Simulation summary

* hexagonal ordered Mo0.5W0.5Se2 (No. 187), V_W^{0}, 24-atom supercell: PBE (remark: doubtful: the moment doesn't fit the electron count, so bands are partly filled on this k-mesh) total spin magnetic moment of the cell 0.745 μ_B, largest local magnetic moment (spin contribution) 0.098 μ_B
* Ca3BAsO3 (P63/mmc), neutral Ca vacancy (6-fold site), 48-atom cell: r2SCAN+D3(BJ) (remark: doubtful: the moment doesn't fit the electron count, so bands are partly filled on this k-mesh) total spin magnetic moment of the cell 1.154 μ_B, largest local magnetic moment (spin contribution) 0.153 μ_B
* trigonal ordered Sn0.25Si0.25Ge0.5 (No. 156), As_Ge (next to 4 Si), 1 out of 16: PBE (remark: doubtful: the moment doesn't fit the electron count, so bands are partly filled on this k-mesh) total spin magnetic moment of the cell 0.671 μ_B, largest local magnetic moment (spin contribution) 0.054 μ_B
* ScAlCO (P63mc), neutral H interstitial, 32-atom cell: PBEsol (remark: doubtful) total spin magnetic moment of the cell 0.188 μ_B, largest local magnetic moment (spin contribution) 0.030 μ_B
* triclinic GeSiN2O (No. 1), V_N^{0} (next to 2 Ge and 1 Si), 30-atom supercell: r²SCAN total spin magnetic moment of the cell 0.999 μ_B, largest local magnetic moment (spin contribution) 0.296 μ_B
* pre-perovskite PbTiO3, In_Pb, 1 out of 8: PBEsol total spin magnetic moment of the cell 1 μ_B, largest local magnetic moment (spin contribution) 0.756 μ_B
* monoclinic H4CoO2Cl2 (No. 12), Te_Cl, Te doping level: 12.5%: r²SCAN (remark: doubtful) total spin magnetic moment of the cell 11 μ_B
* InAl2GaO6 (R3), neutral Al vacancy (site 2 of 2), 40-atom cell: r²SCAN total spin magnetic moment of the cell 3 μ_B, largest local magnetic moment (spin contribution) 0.503 μ_B
* hexagonal LiO (No. 194), F_O, 1 out of 16: PBEsol total spin magnetic moment of the cell 0.989 μ_B, largest local magnetic moment (spin contribution) 0.167 μ_B
* orthorhombic ordered Zr0.25Ti0.75O2 (No. 21), V_Ti^{0} (site 1 of 2), 36-atom supercell: r²SCAN total spin magnetic moment of the cell 0.000 μ_B, largest local magnetic moment (spin contribution) 0.618 μ_B
* WMoS4 (R3m), neutral Mo vacancy, 24-atom cell: PBE+D3(BJ) (remark: doubtful: the moment doesn't fit the electron count, so bands are partly filled on this k-mesh) total spin magnetic moment of the cell 1.841 μ_B, largest local magnetic moment (spin contribution) 0.244 μ_B
* GeSb2Te4, Pb_Sb (site 2 of 2) in a sheet, Pb doping level: 12.5%: PBEsol (remark: doubtful) total spin magnetic moment of the cell 0.437 μ_B, largest local magnetic moment (spin contribution) 0.034 μ_B
* monoclinic Al4SbPAs2 (No. 6), V_P^{0}, 32-atom supercell: LAK total spin magnetic moment of the cell 1 μ_B, largest local magnetic moment (spin contribution) 0.105 μ_B
* monoclinic KFeSe2 (No. 5), V_Fe^{0}, 32-atom supercell: r²SCAN total spin magnetic moment of the cell 2 μ_B, largest local magnetic moment (spin contribution) 3.346 μ_B
* monoclinic YNbO4 (No. 13), W_Nb, 1 out of 4: optB88-vdW total spin magnetic moment of the cell 1 μ_B, largest local magnetic moment (spin contribution) 0.644 μ_B
* Tl3Al3P3SbAs2 (P31m), neutral Tl vacancy (next to 3 P and 1 Sb), 36-atom cell: PBEsol total spin magnetic moment of the cell 1.043 μ_B, largest local magnetic moment (spin contribution) 0.218 μ_B
* rhombohedral ordered SnS1.75Se0.25 (No. 160), Ga_Sn (next to 6 S), 1 out of 8: PBE (remark: doubtful) total spin magnetic moment of the cell 0.396 μ_B, largest local magnetic moment (spin contribution) 0.040 μ_B
* monoclinic ordered Ge1.5Si1.5N4 (No. 6), V_Ge^{0} (site 3 of 3), 28-atom supercell: PBE total spin magnetic moment of the cell 4 μ_B
* orthorhombic ordered Ga0.5Al0.5N (No. 26), Zn_Al, 1 out of 8: PBE (remark: doubtful: the moment doesn't fit the electron count, so bands are partly filled on this k-mesh) total spin magnetic moment of the cell 0.760 μ_B, largest local magnetic moment (spin contribution) 0.084 μ_B
* Mg2Zn3O5 (R-3m), Cu substituting for Zn (site 2 of 2), 1 in 12: r²SCAN total spin magnetic moment of the cell 1 μ_B, largest local magnetic moment (spin contribution) 0.630 μ_B
* tetragonal B2PAs (No. 115), H_i^{0}, 32-atom supercell: AM05 total spin magnetic moment of the cell 0.924 μ_B, largest local magnetic moment (spin contribution) 0.075 μ_B
* wurtzite CdTe (No. 186), Ga_Cd, Ga doping level: 5.56%: PBEsol (remark: doubtful) total spin magnetic moment of the cell 0.249 μ_B, largest local magnetic moment (spin contribution) 0.055 μ_B
* phenacite-type Ge3N4, V_N^{0} (site 2 of 2), 28-atom supercell: MS2 (remark: doubtful: the moment doesn't fit the electron count, so bands are partly filled on this k-mesh) total spin magnetic moment of the cell 0.555 μ_B, largest local magnetic moment (spin contribution) 0.066 μ_B
* 2H-MoS2, In_Mo, (0001)-oriented, in-plane biaxial strain of +1%, 1 of 8 sites doped: LDA (remark: doubtful) total spin magnetic moment of the cell 0.000 μ_B, largest local magnetic moment (spin contribution) 0.000 μ_B